Simulation summary

α-cristobalite SiO<sub>2</sub>(101) surface with 4.9 single silanol groups per nm², band of the O-H stretch of weakly hydrogen-bonded OH bonded to Si (the higher in wavenumber of 2 such; 4 modes per cell), 1.6 nm² cell by HSE06-D3(BJ) (remark: such values missed their lab check in r2SCAN+rVV10) → harmonic wavenumber (intensity-weighted mean) 3840 cm-1